Within TASK, an O vacancy near the interface of orthorhombic Hf0.5Zr0.5O2(100) on amorphous SiO2 (1.8 Å from interface 1, on the orthorhombic Hf0.5Zr0.5O2 side) (remark: one site in one model; the same calculation in HSE06 missed its lab check) is found to have a (0/-2) charge transition level above the VBM of orthorhombic Hf0.5Zr0.5O2 of 4.82 eV.
Within DFT (r2SCAN), an O vacancy plus N close to the interface between orthorhombic-phase Hf0.5Zr0.5O2(100) and amorphous Al2O3 (0.0 angstroms inside the Al2O3 (amorphous) from interface 1) (remark: one site in one model; a metastable level in HSE06; the glass itself may hold the carrier; the same calculation in HSE06 missed its lab check) is found to have a (+3/+2) charge transition level above the VBM of orthorhombic Hf0.5Zr0.5O2 of 0.70 eV.